hexagonal UAu<sub>2</sub> [P6/mmm] by LDA (remark: not the ground state; without LO-TO splitting) → highest-frequency Γ mode without LO–TO splitting 152 cm^-1